DFT results

1. PAsO4 (Pnma): GLLB-SC hole effective mass (harmonic mean over directions) 2.378 mₑ
2. ordered Sn0.5Ge0.5O2 (I-4m2): r2SCAN cell length a 3.864 Å, unit-cell parameter c 9.685 Å, mass per unit volume 5.866 g/cm3, mean nearest-neighbour distance 1.920 Å, minimum interatomic distance 1.864 Å
3. ordered PbS0.5Se0.5(11-20) surface (R-3m), 8.5 Å slab: PBEsol surface energy per unit area 0.4 J/m^2
4. YNbO4(001) surface (P2/c), 7.9 Å slab: PBE0@PBE theoretical band gap 6.3 eV [observed: bulk YNbO4 (C2/c): band gap 4.1 eV]
5. WMoSeTe3 (P3m1), neutral W-on-Se antisite, 24-atom cell: PBE (remark: doubtful) M_tot per cell 0.147 Bohr magnetons, maximum site-projected spin moment 0.049 Bohr magnetons
6. rock-salt TiN (Fm-3m), (001) surface, 12.6 Å film: PBE workfunction 2.9 eV [observed: TiN (Fm-3m): work function 3.74 eV]
7. Nb3WO8 (C2/m): r2SCAN formation energy per atom -2.5 eV/atom
8. In3Ga3Al2P8 (C2): HSE06@PBE theoretical band gap 2.1 eV
9. orthorhombic NiGe(001) surface (Pnma), 8.8 Å slab: PBEsol average DOS within approximately ±0.2 eV of the Fermi level 0.513 states/eV per atom
10. TiSi3C4 (P3m1), (11-20) surface, 7.8 Å film: PET-OMAD-S+D3(BJ) (machine-learned potential) surface energy per unit area 2.8 J/m^2
11. In3Ga3S2Se4 (Cm), freestanding sheet, 2 layers thick: SevenNet-l3i5+D3(BJ) (machine-learned potential) cleaving energy 0.3 J/m^2
12. CuGaSSe (Cc): PBE cell length a 7.813 Å, length of lattice vector b 7.815 Å, unit-cell parameter c 6.696 Å, mass per unit volume 4.861 g/cm3, mean nearest-neighbour distance 2.345 Å, conventional-cell β 125.3 °
13. Zr2Si(101) surface (I4/mcm), 6.2 Å slab: PBEsol surface energy per unit area 2.2 J/m^2
14. TiRuO4(100) surface (Cmmm), 9.7 Å slab: PBEsol mean nearest-neighbour distance 1.904 Å, separation of the film's two opposite outermost atomic planes 8.834 Å, minimum interatomic distance 1.836 Å
15. GeSi5 (I-4m2), neutral Ge vacancy defect, 30-atom cell, Ge-rich growth conditions: MACE-MPA-0 (machine-learned potential) ΔEf 2.5 eV
16. InTe (P-6m2), neutral Cu interstitial, 32-atom cell: PBE+D3(BJ) theoretical energy of the lowest unoccupied state relative to the highest occupied state 0.000 eV
17. tetrataenite (NiFe), (110) facet, 14.0 Å slab: WC net magnetization 1.6 μ_B/atom
18. Ti2HfCN2 (I4/mmm): RPBE (remark: doubtful: it includes the strain energy of another functional's geometry) formation energy per atom -1.4 eV/atom
19. SrIn2P2(11-20) surface (P6_3/mmc), 8.3 Å slab: rev-vdW-DF2 electron affinity (EA) 3.5 eV
20. In2AlP2Sb (P3m1), P-site Te (next to 1 Al and 3 In), on 1 of 8 sublattice sites: r2SCAN (remark: doubtful: it includes the strain energy of another functional's geometry) substitution energy 1.1 eV
21. scheelite SrWO4 (I41/a), neutral W vacancy, 24-atom cell: HSE06 theoretical largest Eg near the Fermi energy 2.480 eV, theoretical energy of the lowest unoccupied state relative to the highest occupied state 2.480 eV, M_tot per cell 2 Bohr magnetons, maximum site-projected spin moment 0.485 Bohr magnetons
22. SnHgSeTe (Pm), -1.6% (100) epitaxial strain, {100} in tetragonal indexing: LDA average DOS within approximately ±0.4 eV of the Fermi level 0.380 states/eV per atom
23. K2HgAs(10-10) surface (P6_3/mmc), 4.5 Å slab: PBEsol average DOS within approximately ±0.2 eV of the Fermi level 0.423 states/eV per atom
24. K2PdAs2 (Cmcm): PBEsol formation energy per atom -0.5 eV/atom